First-principles data

## Sn3AsTe2, (110) film, about 12 Å thick (on the ordered crystal's own axes), with Ti for the outermost Sn
PBEsol results
mean nearest-neighbour (NN) spacing: 2.766 Å
distance between the outermost atomic planes: 9.306 Å
nearest-neighbour distance from a substitution site to the rest of the slab: 2.640 Å

## FeCoPt₄Ni₄ (P4mm), (110)-oriented surface, slab thickness = 7.5 Å
HISS results
remark: doubtful: the cells may be in different spin or electronic states, so their differences needn't come from the stated change
electronic DOS in a window of about ±0.2 eV centered on the Fermi energy: 0.271 states/eV per atom
spin polarization P close to the Fermi level: -13.95 %
highest spin magnetic moment among all atomic sites: 3.459 μ_B

## SrRh₂B₂N (I4/mmm), neutral boron vacancy, simulation box of 30 atoms
r2SCAN results
mean outward NN displacement Δr around the defect: 0.174 Å
displacement d_max of the most displaced host atom: 0.174 Å

## Cu₃InSe₄ (I4̄2m)
r2SCAN results
electronic DOS in a window of about ±0.2 eV centered on the Fermi energy: 0.646 states/eV per atom

## Co₄Ni₂Cu (P3m1), ruthenium on the cobalt site (site 6 of 8), 12.5% Ru substitution
HISS results
remark: doubtful
net magnetic moment of the simulation cell (spin only): 17.88 μ_B

## CrAl, (110)-cut slab, thickness of about 11 Å, with substitution of the outermost Al by Ga
PBEsol results
remark: doubtful
electronic DOS in a window of about ±0.2 eV centered on the Fermi energy: 0.764 states/eV per atom
spin polarization P close to the Fermi level: 1.61 %
highest spin magnetic moment among all atomic sites: 2.334 μ_B

## K2MgSnTe4 (I-42m), (100) surface, 17.1 Å film
PBEsol+D3(BJ) results
remark: doubtful: it includes the strain energy of another functional's geometry
specific surface energy: 0.46 J/m^2

## ordered CdAs₁.₂₅P₀.₇₅ (P1)
r2SCAN results
formation energy from the elements: -0.14 eV per atom

## CeNiZn (P6̄2m), neutral nickel vacancy (6-fold site), relative to the pure elements, supercell of 27 atoms
r2SCAN results
formation energy: 1.09 eV

## W2Mo3S10 (Cm), sheet, 2 layers
vdW-DF-cx results
remark: doubtful
ionization potential: 5.54 eV

## BaBi₂B₂O₇ (R32)
MACE-MPA-0+D3(BJ) (machine-learned potential) results
Γ-point frequency of the computational cell's topmost phonon branch: 880.2 cm⁻¹

## Zr₃NbBi (C2/m), (100)-oriented surface, slab thickness = 10.9 Å
PBEsol results
specific surface energy: 1.73 J/m^2

## antimony(III) sulfide (P1̄), 2D sheet, number of layers: 2
r²SCAN+D3(BJ) results
cleaving energy: 0.32 J/m^2

## BaSrCdPBi (Cmc2₁), (100)-oriented surface, slab thickness = 9.2 Å
HSE06 results
ionization potential: 3.61 eV

## Ga₆AlP₂As₅ (Cm), silicon on the gallium site (site 6 of 6), 1 of 12 replaced
r2SCAN results
remark: doubtful
substitution energy E_sub: 1.70 eV

## SrRhAuGa₂ (P4/nmm), (110)-oriented surface, slab thickness = 8.7 Å
r²SCAN+D3(BJ)-ATM results
specific surface energy: 1.26 J/m^2